Simulation summary

We ran r2SCAN+U shifted to the HSE06 gap on Sc2CrF8 (C2/m) and found that its refractive index at long wavelengths is 1.54, its electronic permittivity is 2.36, its refractive index at 589 nm is 1.55, its birefringence at long wavelengths is 0.044, its birefringence at 589 nm is 0.043 and its Abbe number is 53.

When Cl6 Li1 Nb1 Rb1 (P3̄1c) is calculated with r2SCAN+rVV10 shifted to the HSE06 gap, the refractive index at long wavelengths is 1.77, the electronic permittivity is 3.15, the refractive index at 589 nm is 1.71, the birefringence at long wavelengths is 0.009, the birefringence at 589 nm is 0.054 and the onset of direct absorption at 1 per μm is 1.70 eV.